With DFT-HSE06, we obtain for cubic double perovskite Ba2ZnUO6 a calculated smallest direct gap of 3.632 eV.
With HSE12, we obtain for monoclinic C4H4As8 in P2_1/c, no. 14 (under 6 GPa pressure) (remark: doubtful: the k-points may have missed a band edge, or a crossing of bands) a calculated smallest direct gap of 0.199 eV.